Calculated properties

| Crystal | System | Functional | Remark | net Pt GPC at 100 °C [atoms/nm²] |
|---|---|---|---|---|
| thermal ALD of Pt on Pt(111) from Pt(CH3)2(cod), then H2O2 | doses: 10 Pa for 2 s then 100 Pa for 10 s, with 5 s purges, cod: 1,5-cyclooctadiene | a mean-field microkinetic model on r2SCAN+rVV10//rev-vdW-DF2 (worse than guessing on published processes) | this model missed its lab check; the precursor already loosens a ligand as it lands; the model has no sink for the precursor's carbon, so any that stays limits growth; saturation is unsure, as dense layers rebuild the surface; no growth of Pt, with solid C favoured; that may be false, as this functional puts deposition too far uphill | 0.00 |